First-principles data

isolated slab with 6 metal-atom layers built from bulk ferroelectric Pca21 HfO2 in the (100) orientation, polar axis c, 1×2 cell, bare, doped with 1 Ca for Hf and 1 O vacancy per 51 Å² cell, dopants in the second cation layer / PBEsol on r2SCAN+rVV10 geometries (remark: not checked against measurements; includes a move of the O vacancy to the surface) / dopant solution energy per Ca atom, rock-salt CaO consumed and monoclinic HfO2 released: 0.425 eV per Ca / doping-induced change in the vacuum level difference (dopant-side surface minus opposite surface): -0.17 eV